First-principles data

| Crystal | System | Theory | Remark | C 1s binding energy (referenced to the Fermi level, calibrated to one measured line) [eV] |
|---|---|---|---|---|
| Ru(0001), with a full layer of H in fcc hollows | C atom (in C12H31MoN4, which has no bond to the surface; bonded to 3 H and N; C-N 1.48 Å; one of 3 alike) of reacted Mo(NtBu)2(NMe2)2 (turned into C12H31MoN4 (with H from the slab, with no bond to the surface)), coverage 0.63 per nm² | PBEsol ΔSCF on r²SCAN+rVV10 geometries | its lab check passed, but had no case like this; other products may be lower; a charge-transfer final state, so the main line may lie higher | 286.41 |